DFT results

According to r2SCAN, an H atom (neighbours Zn at 1.64 Å (which has 2 O), In at 2.01 Å (4 O); nearest O at 2.74 and 2.80 Å) at an O vacancy holding one H (charge 0; as H on metal; the missing O was bonded to 1 In and 2 Zn; nearest metals Zn at 1.5 Å, Zn at 2.2 Å, In at 2.3 Å, Ga at 3.0 Å and Zn at 3.4 Å) in low-density a-InGaZnO4 model with ρ = 5.53 g·cm⁻³ (remark: not checked against measurements; a learned potential made the glass; it may ionize in a larger cell; this form is never the stable one in HSE06) has a one-third of the trace of the ¹H hyperfine tensor of 148 MHz, a ¹H HFCC (smallest-magnitude principal component) of 141 MHz, a ¹H hyperfine interaction along the principal axis of second-strongest coupling of 143 MHz and a ¹H hyperfine coupling tensor principal component (largest in magnitude) of 160 MHz.